Simulation summary

At the HSE level, LiCdInSe3 in Cm (+2.4% biaxial strain in the (001) plane, other dimensions held) shows a calculated smallest direct gap of 1.941 eV.